DFT results

DD-PBE0 on HSE06 geometries predicts that N on O's site in bixbyite In2O3 in Ia-3 (charge 0, spin 1/2, about C1 symmetry, nucleus: In with 5 O at 2.14 to 2.27 Å and 1 N at 2.18 Å, 2.18 Å from the atom with the most spin) has a NQCC of ¹¹⁵In of -88.2 MHz and a Voronoi spin population of the atom of -0.006 electrons. r²SCAN on HSE06 geometries predicts that N on O's site next to a vacancy of In in InGaZnO4 in P2/m (Ga and Zn ordered in rows, charge 0, spin 1, on the In site with 6 O at a mean 2.19 Å and the O site with 1 Ga and 3 In at a mean 2.15 Å, about C1 symmetry, nucleus: In with 5 O at 2.10 to 2.24 Å and 1 N at 2.36 Å, 2.36 Å from the atom with the most spin) has a NQCC of ¹¹⁵In of 173 MHz and a Voronoi spin population of the atom of 0.040 electrons.